Calculations on TaSi<sub>5</sub>C<sub>6</sub> (space group P3m1) with DFT (LDA) yield a heat of formation of -0.1 eV atom⁻¹.
Calculations on AlBN<sub>2</sub> (space group P3m1) with SevenNet-l3i5 (machine-learned potential) yield a heat of formation of -0.9 eV atom⁻¹.
With PBE+U, we obtain for Gd2Co3Sn5 (space group Ibam) a heat of formation of -0.3 eV atom⁻¹.
With PET-OMat-S (machine-learned potential), we obtain for W4N3 (space group I4/mmm) a heat of formation of 0.0 eV atom⁻¹.
Calculations on Pd<sub>3</sub>Ni<sub>3</sub>GeSi<sub>2</sub> (space group Pm) with DFT (LDA) (remark: doubtful: it includes the strain energy of another functional's geometry) yield a heat of formation of -0.6 eV atom⁻¹.
With DFT-PBEsol, we obtain for Cu<sub>2</sub>InSn (space group P4/mmm) a heat of formation of 0.2 eV atom⁻¹.
Calculations on BaPbZr<sub>2</sub>O<sub>6</sub> (space group Pmm2) with RPBE (remark: doubtful: it includes the strain energy of another functional's geometry) yield a heat of formation of -2.7 eV atom⁻¹.
With DFT (LDA), we obtain for GaAlP<sub>2</sub> (space group P3m1) (remark: doubtful: it includes the strain energy of another functional's geometry) a heat of formation of -0.5 eV atom⁻¹.
With DFT (r2SCAN), we obtain for Pb<sub>2</sub>BiAsO<sub>6</sub> (space group P4/mmm) (remark: doubtful: it includes the strain energy of another functional's geometry) a heat of formation of -1.1 eV atom⁻¹.
With PET-OMat-S (machine-learned potential), we obtain for BN (space group Fm-3m) (remark: doubtful: it includes the strain energy of another functional's geometry) a heat of formation of 0.5 eV atom⁻¹. Experiment gives BN (hexagonal, P63/mmc) a formation enthalpy of -254.4 kJ/mol (298 K).
Calculations on La<sub>2</sub>TiFeO<sub>6</sub> (space group P4/mmm) with DFT-PBE yield a heat of formation of -2.8 eV atom⁻¹.
With SCAN, we obtain for tantalum arsenide (space group I4<sub>1</sub>md) a heat of formation of -0.6 eV atom⁻¹.
Calculations on AlB<sub>3</sub>Sb<sub>4</sub> (space group C2/m) with PET-OMat-S (machine-learned potential) (remark: doubtful: it includes the strain energy of another functional's geometry) yield a heat of formation of 0.4 eV atom⁻¹.
With DFT-PBEsol, we obtain for Ga<sub>4</sub>P<sub>3</sub>As (space group Cm) a heat of formation of -0.4 eV atom⁻¹.
Calculations on D022 titanium trialuminide (space group I4/mmm) with vdW-DF-cx yield a heat of formation of -0.4 eV atom⁻¹. In the lab, it shows a formation enthalpy of -142.26 kJ/mol (298 K).
With rev-vdW-DF2, we obtain for Pb2Si3C4Ge (space group P3m1) a heat of formation of 0.3 eV atom⁻¹.
Calculations on PtBi (space group Pm-3m) with DFT-PBEsol yield a heat of formation of 0.0 eV atom⁻¹.
Calculations on WFeB (space group Pnma) with DFT-PBE yield a heat of formation of -0.4 eV atom⁻¹.
With PET-MAD-S 1.6 (machine-learned potential), we obtain for V<sub>4</sub>P (space group Pm-3m) a heat of formation of 0.3 eV atom⁻¹.
Calculations on KScTi2O6 (space group Amm2) with DFT-PBE (remark: doubtful: it includes the strain energy of another functional's geometry) yield a heat of formation of -2.9 eV atom⁻¹.
With DFT (LDA), we obtain for Pb2BiTaO6 (space group I4/m) a heat of formation of -2.0 eV atom⁻¹.
With DFT-PBEsol, we obtain for ZrGeSi2O8 (space group P2/m) a heat of formation of -2.6 eV atom⁻¹.
With r2SCAN+rVV10, we obtain for La2FeAlO6 (space group Fm-3m) a heat of formation of -3.2 eV atom⁻¹.
Calculations on Ge7Sn5 (space group R3) with DFT (r2SCAN) yield a heat of formation of 0.1 eV atom⁻¹.
Calculations on AlIn<sub>3</sub>As<sub>4</sub> (space group Cm) with DFT (r2SCAN) (remark: doubtful) yield a heat of formation of -0.4 eV atom⁻¹.
With DFT-PBE, we obtain for TaSiCSn (space group Pmm2) a heat of formation of 0.5 eV atom⁻¹.
With PET-OMat-S (machine-learned potential), we obtain for TaNbCo<sub>4</sub> (space group P-6m2) a heat of formation of -0.2 eV atom⁻¹.
Calculations on Mg<sub>3</sub>SeTe<sub>2</sub> (space group C222) with DFT (r2SCAN) yield a heat of formation of -1.1 eV atom⁻¹.
Calculations on CsKAgAuCl6 (space group F-43m) with DFT-PBE yield a heat of formation of -1.0 eV atom⁻¹.
With PBE+D3(BJ), we obtain for ZrMoTeO<sub>8</sub> (space group P3m1) a heat of formation of -1.9 eV atom⁻¹.
Calculations on Pb<sub>2</sub>TiRuO<sub>6</sub> (space group P4/mmm) with DFT (LDA) (remark: doubtful: it includes the strain energy of another functional's geometry) yield a heat of formation of -2.0 eV atom⁻¹.
Calculations on BaAu<sub>4</sub>Sb<sub>2</sub> (space group R-3m) with PET-OMAD-S (machine-learned potential) yield a heat of formation of -0.3 eV atom⁻¹.